Computed values

* manganese segregated at the Mo(110)∥Ti(0001) coincidence interface, most stable site, 1 solute atom per 1.05 nm² of interface area, commensurate at 15:14 surface cells, rotation 0.4°, ε(Ti) = 1.4% and -0.6%: r²SCAN (remark: an idealized interface, with no sites tried inside the Ti; the partner has distorted) nearest Ti neighbor distance of the Mn solute 2.40 Å, nearest Mo neighbor distance of the Mn solute 2.58 Å, local magnetic moment of the Mn solute from Hirshfeld analysis 1.07 μ_B, Voronoi volume of the Mn solute 14.0 Å³